DFT results

1. CuCsSe4 (space group P2_12_12_1): r2SCAN meta-GGA E_form -0.52 eV atom⁻¹
2. Co3Ra4O10 (space group P2_1/c): r2SCAN meta-GGA E_form -2.02 eV atom⁻¹
3. TaInSe2 (space group P-6m2): r2SCAN+rVV10 E_form -0.73 eV atom⁻¹
4. TiPbO4 (space group I4_1md): r2SCAN+rVV10 E_form -2.13 eV atom⁻¹
5. tetragonal MgSr2TeO6: r2SCAN+U+rVV10 E_form -2.66 eV atom⁻¹
6. bismuth tetroxide (space group C2/c): r2SCAN+rVV10 E_form -1.18 eV atom⁻¹
7. Fe4CoZnO8 (space group F-43m): r2SCAN+U E_form -1.65 eV atom⁻¹
8. Cs16Cu15AuSe16 (space group C2/m): HSEsol E_form -0.83 eV atom⁻¹
9. Ta5Li7O16 (space group P1), no spin: r2SCAN+U E_form -2.84 eV atom⁻¹
10. Ti15HfSr8Ba8O48 (space group I4mm): r2SCANh E_form -3.46 eV atom⁻¹
11. HfMoC2 (space group R3m): r2SCAN meta-GGA E_form -0.54 eV atom⁻¹
12. Pa2Pb2O7 (space group Fd-3m): r2SCAN meta-GGA E_form -2.86 eV atom⁻¹